Simulation summary

WO3 (space group P21/c), interstitial Cl, with the pure elements as reservoirs / r2SCAN with HSE06 band edges (remark: a lower state may be missing; not checked against measurements) / midgap formation energy: 1.82 eV / most stable charge state with the Fermi level at midgap: 1 e
amorphous InGaZnO4 with a low mass density of 5.53 g cm⁻³, Ga atom (neighbours O at 1.86, 1.89 and 1.92 Å; H at 1.54 Å; nearest metal Ga at 2.75 Å; 1.54 Å from the defect) at an O vacancy holding one H (charge -1; as H on metal; the missing O was bonded to 3 In and 1 Ga; nearest metals Ga at 1.9 Å, In at 2.6 Å, In at 2.7 Å, In at 3.1 Å and Ga at 3.2 Å) / r²SCAN (remark: such values missed their lab check; a learned potential made the glass; metals trap two of the electrons, and in HSE06 such forms are almost never as stable as charge +1; includes a lasting rearrangement of the glass) / ⁷¹Ga quadrupolar coupling constant C_Q: -33.7 MHz / asymmetry ηQ of the quadrupole coupling tensor: 0.41
polar orthorhombic (Pca21) HfO2 with Gd on 12.5% of the cation sites and compensating vacancies on 3.12% of the O sites, stress-free, one quasi-random Hf28Gd4O62 cell, uniform polarization reversal through the tetragonal structure / HSE06 on r2SCAN+rVV10 geometries (remark: 4f levels left out) / calculated band gap (at the transition state): 5.56 eV
clean Co(0001), reaction MoCl5 → MoCl4* + Cl* at a full inhibitor layer of acetylacetone (enol) (bound by Hacac → C5H7O2* + ½ H2; 2.7 per nm²), surface cell area 1.47 nm², p = 10 Pa / transition-state theory on rev-vdW-DF2//r2SCAN+rVV10 (remark: not checked against measurements; a product has no bond to the surface, and might desorb; each molecule is taken to wait as the bound ion; from a constrained structure, not a true saddle; the adsorbed precursor is ionized, so this holds only at about one per cell; the product can fall back, so it assumes a further step that takes 1 s; the top may be a constrained point on the way into the layer; with estimated vibrations) / log10 of the net rate per site in s⁻¹ at 250 °C, for this reaction in the absence of competing ones: -4.2 / log10 of the net rate per site in s⁻¹ at 400 °C, for this reaction in the absence of competing ones: -6.4 / log10 of the net rate per site in s⁻¹ at 550 °C, for this reaction in the absence of competing ones: -7.8
aqueous reaction CH3C(O)OOH + H16OSi10 (SMILES O[Si]12[SiH2][SiH]3[SiH2][SiH]([SiH2][SiH]([SiH2]3)[SiH2]1)[SiH2]2) → CH3COOH + H16O2Si10 (SMILES O[Si]12O[SiH2][SiH]3[SiH2][SiH]([SiH2][SiH]([SiH2]3)[SiH2]1)[SiH2]2), undissociated species, c = 1 mol/L, pure H2O as implicit solvent only / ωB97M-V/SMD//B3LYP-D4 (remark: checked against only a few measurements) / free energy of reaction ΔGr (T = 25 °C): -502.6 kJ mol⁻¹ / reaction electronic energy: -508.4 kJ mol⁻¹
gaseous ZrBr2⁻, doublet, anion of: zirconium dibromide / ωB97X-D3(BJ) (remark: a ground state's spin is unsure) / q_Hirshfeld(Zr): -0.26 e / Hirshfeld charge q(Br) per atom: -0.37 e / Hirshfeld atomic spin population of zirconium: 0.99 / Hirshfeld spin on each Br: 0.01
wurtzite ZnO alloyed with Sr at 25% of the cation sites, relaxed lattice parameters and positions (zero stress), one Zn36Sr12O48 SQS, no configurational averaging / HSE06 (remark: not checked against measurements) / electromechanical coupling factor kt²: 11.1 %
gas-phase dissociative ionization e⁻ + GeMe(OH) → GeMe⁺ + OH + 2 e⁻ / r2SCAN-D4//ωB97X-D3(BJ) (remark: not checked against measurements) / reaction threshold energy from thermochemistry at 0 K: 11.45 eV